DFT results

Calculations on Ti at the Σ3 (112)[1-10] symmetric tilt grain boundary in bcc W (substituting for W 1.4 Å from the boundary plane, one solute atom per 0.74 nm²) with r2SCAN meta-GGA (remark: this method missed its lab check) yield a segregation energy from a substitutional site in bulk W (negative if bound) of 0.17 eV.